compound; space group; method; shear modulus μ [GPa]; modulus of elasticity in tension [GPa]; Poisson's ratio; ρ [g/cc]; B [GPa]; universal anisotropy index A^U
tetragonal La2MgInN; No. 123; r2SCAN; 44.9; 111; 0.24; 5.95; 70.2; 0.82
monoclinic C16H12CoN2O4; No. 9; r²SCAN+rVV10; 5.2; 14.4; 0.37; 1.60; 8.5; 10
cubic CsNpSe3; No. 221; r²SCAN+rVV10; 25.0; 63.3; 0.27; 6.13; 45.6; 2.2
orthorhombic CaPdP2O7; No. 74; r2SCAN; 39.3; 101; 0.29; 3.85; 75.6; 0.88
orthorhombic La2Mg4PdPt; No. 38; r2SCAN; 27.1; 70.7; 0.30; 5.95; 59.8; 1.1
monoclinic Ag5AuF4; No. 8; r2SCAN; 10.6; 30.5; 0.43; 8.35; 72.4; 8.0
MnCoIrGa; F-43m; r2SCAN; 85.5; 223; 0.30; 11.9; 188; 1.6
Ta2V3Ni; R-3m; r2SCAN; 88.9; 235; 0.32; 11.1; 216; 0.08
cubic SrLaZnIn; No. 216; r2SCAN; 23.7; 59.5; 0.25; 5.58; 40.1; 0.31
triclinic Ba2P2TeO9; No. 2; r2SCAN; 26.5; 68.4; 0.29; 4.69; 53.5; 1.4
TiTa3Ga2C2; P3m1; r2SCAN; 121; 302; 0.24; 11.2; 196; 0.13
cubic ScRu3C; No. 221; r2SCAN; 151; 379; 0.25; 8.96; 253; 0.18
orthorhombic MnTi2NbO8; No. 65; r²SCAN+U; 93.2; 243; 0.30; 4.74; 202; 2.0
orthorhombic CrPO4 (chromium phosphate); No. 62; r²SCAN+U; 70.6; 168; 0.19; 3.80; 89.8; 0.08
orthorhombic BaSrAg5Al5; No. 38; r2SCAN; 33.5; 85.4; 0.27; 5.73; 62.7; 0.27
monoclinic Y4GaPS2; No. 10; r2SCAN; 51.6; 127; 0.23; 4.73; 79.9; 0.69